DFT results

Compound & Space group & Case & Functional & Remark & E$_{surf}$ [J/m^2] \\
\hline
La3 Ni4 Si2 (110) & No. 12 & 14.9 Å thick film & HSE06 & doubtful: it includes the strain energy of another functional's geometry & 1.28 \\